{"compound": "Mo(110), with half a layer of O in threefold hollows (2×1)", "system": "surface Mo atom (bonded to O and 10 Mo, and to O of the adsorbate; 1.1 Å below the adsorbate-free surface's top heavy atom) beside intact adsorbed H2O, coverage 0.89 per nm²", "method": "r²SCAN ΔSCF on r²SCAN+rVV10 geometries", "core-level Mo 3d5/2 binding energy (from the Fermi level, calibrated to one measured line) [eV]": 228.16, "core-level Mo 3d5/2 binding-energy shift (relative to the substrate's own line) [eV]": 0.26, "initial-state part of the Mo 3d5/2 shift (relative to the substrate's own line) [eV]": 0.42, "final-state (screening) part of the Mo 3d5/2 shift (relative to the substrate's own line) [eV]": -0.16}